First-principles data

At the r2SCAN+rVV10 level, B2 TbMg(110) on top of rhombohedral Ga2O3(01-12) shows a shortest distance across of 2.04 Å and an interface dipole of 0.0247 eV.